orthorhombic Ni₅Pd₄Fe₂Mn (Pmm2, #25) by DFT-PBE (remark: doubtful: it includes the strain energy of another functional's geometry) -> energy of formation -0.1 eV per atom
PbSrHfNbO6 (F-43m) by DFT-PBE -> energy of formation -2.6 eV per atom
Pb3C2Ge (I-4m2) by DFT (r2SCAN) -> energy of formation 1.1 eV per atom
GaAlAsSb (Pmm2) by DFT-PBEsol -> energy of formation -0.2 eV per atom
trigonal B₂Al₄N₃Sb₃ (P3m1, #156) by DFT (LDA) (remark: doubtful: it includes the strain energy of another functional's geometry) -> energy of formation -0.2 eV per atom
one-dimensional long-period superstructure Cu₃Pd (P4/mmm, #123) by DFT-PBEsol (remark: doubtful: it includes the strain energy of another functional's geometry) -> energy of formation -0.1 eV per atom
cubic InAgLi₂ (F4̄3m, #216) by DFT-PBE -> energy of formation -0.3 eV per atom
hexagonal MoSSe (P6₃mc, #186) by optB88-vdW -> energy of formation -0.9 eV per atom
Hg2Cd2S3Se (P3m1) by DFT (LDA) -> energy of formation -0.4 eV per atom
hexagonal ReWSe₄ (P6̄m2, #187) by PET-OMat-S (machine-learned potential) (remark: doubtful: it includes the strain energy of another functional's geometry) -> energy of formation -0.3 eV per atom
tetragonal Co₄PdSi₁₀ (I4/mmm, #139) by DFT-PBE -> energy of formation -0.4 eV per atom
trigonal Ti₃TaTe₈ (P3̄m1, #164) by PBE+D3(BJ) -> energy of formation -0.6 eV per atom
monoclinic Al₂GaN₃ (Cm, #8), Cm ordered phase, 44% dissimilar pairs by DFT-PBE -> energy of formation -1.1 eV per atom
tetragonal TiCuTlN₂ (P4̄m2, #115) by PET-MAD-S 1.6 (machine-learned potential) -> energy of formation -0.4 eV per atom
trigonal InScN₂ (P3̄m1, #164) by DFT (r2SCAN) (remark: doubtful: it includes the strain energy of another functional's geometry) -> energy of formation -1.1 eV per atom
hexagonal FeCo (P6̄m2, #187) by DFT-PBEsol (remark: doubtful) -> energy of formation 0.1 eV per atom